DFT results

## tetragonal Pd6PtFe (P4/mmm), constrained to the FePtNi6 lattice
BLYP results
N(E) within ~0.2 eV of E_F: 0.914 states/eV per atom
spin polarisation of the electronic states near the Fermi level: -7.03 %
highest spin moment of any atom: 2.773 μ_B